Computed values

Formula; Space group; Method; Result
MnFeRhGe; Pmn2₁; r2SCAN; "elastic stiffness C11 275 GPa; elastic stiffness C12 68.7 GPa; elastic stiffness C13 140 GPa; elastic stiffness C22 237 GPa; elastic stiffness C23 124 GPa; elastic stiffness C33 173 GPa"
MgFeF4; P-1; r2SCAN+U; "elastic stiffness C45 -14.9 GPa; elastic stiffness C46 1.5 GPa; elastic stiffness C56 0.9 GPa"
ZrVW; Imma; r2SCAN; "elastic stiffness C11 293 GPa; elastic stiffness C12 131 GPa; elastic stiffness C13 155 GPa; elastic stiffness C22 223 GPa; elastic stiffness C23 141 GPa; elastic stiffness C33 232 GPa"
La₂PdAu₃Ga₄; P-4m2; r2SCAN; "elastic stiffness C11 155 GPa; elastic stiffness C12 58.4 GPa; elastic stiffness C13 91.5 GPa; elastic stiffness C33 134 GPa; elastic stiffness C44 37.0 GPa; elastic stiffness C66 22.5 GPa"
K₃AlTe₃; P2₁/c; r2SCAN+rVV10; elastic stiffness C46 -3.8 GPa
C₁₀H₂₁Br₂N₃; P2₁; r2SCAN+rVV10; elastic stiffness C46 -1.2 GPa
ordered Ba₀.₅Sr₀.₅CuSb; P-3m1; r2SCAN+rVV10; "elastic stiffness C11 120 GPa; elastic stiffness C12 32.8 GPa; elastic stiffness C13 29.0 GPa; elastic stiffness C33 73.5 GPa; elastic stiffness C44 34.3 GPa; elastic stiffness C14 3.3 GPa"
Au3Ge4; C2/m; r2SCAN; "elastic stiffness C11 131 GPa; elastic stiffness C12 92.3 GPa; elastic stiffness C13 70.1 GPa; elastic stiffness C22 108 GPa; elastic stiffness C23 73.3 GPa; elastic stiffness C33 125 GPa"